{"formula": "IrPdNi₂Si₂Ge₂", "sg": "Pm, monoclinic", "xc": "r2SCAN", "atomic volume [A^3/atom]": 14}